First-principles data

Q: What does r2SCAN meta-GGA give for ordered PdSe₀.₅S₀.₅ (P4̄m2)?
A: The net moment is 0.00 μB/atom.